Computed values

crystal & symmetry & case & functional & remark & result \\
\hline
gas-phase reaction NH3 + cyclo[OSiH2OSiH2] → NH2SiH2OSiH2OH & - & second reactant: a molecular model of a siloxane ring of two Si; surface modeled: silica & transition-state theory with Eckart tunneling on ωB97M-V//ωB97X-D3(BJ) & not checked against measurements & log10(k_∞/cm³ molecule⁻¹ s⁻¹) at 100 °C -18.9; log10(k_∞/cm³ molecule⁻¹ s⁻¹) at 200 °C -17.6; log10(k_∞/cm³ molecule⁻¹ s⁻¹) at 300 °C -16.8; log10(k_∞/cm³ molecule⁻¹ s⁻¹) at 400 °C -16.1 \\
beta-Si3N4 & P63/m & C on Si's site, with the pure elements as reservoirs & rev-vdW-DF2 with HSE06 band edges & not checked against measurements & formation energy (E_F = E_g/2) 5.19 eV; preferred defect charge q with the electron chemical potential at mid-gap 0.00 e \\
α-quartz germanium(IV) oxide & - & H_i–H_i pair, lowest-energy structure taken separately for each charge & HSE06 & the pair may not be bound; not checked against measurements & algebraically smallest eigenvalue of P_ij, the elastic dipole tensor, in the +2 charge state with E_F at the valence-band edge (positive if the crystal expands) -3.3 eV; middle eigenvalue of the elastic dipole tensor, charge state +2, E_F at the valence band maximum (positive for lattice expansion) -0.7 eV; maximum eigenvalue of the elastic dipole tensor P_ij for q = +2 and E_F = E_VBM (positive = expansive) 3.3 eV \\
bare amorphous InGaZnO4 & - & C atom (in CH3AlCl; bonded to 3 H and Al) of reacted AlMe2Cl (split into CH3AlCl (on O) and CH3 (on O)), coverage 0.86 per nm² & HSE06 ΔSCF on r2SCAN+rVV10 geometries & not checked against measurements; one small patch, and a learned potential made the glass; other products may be lower & C 1s CLS (reference: C bonded to 3 H and Al in AlMe2Cl gas) -0.47 eV \\